Q: What does r2SCAN+U give for Ni7GeO12 (space group P1, triclinic)?
A: The net magnetic moment is 0.4 μB per atom.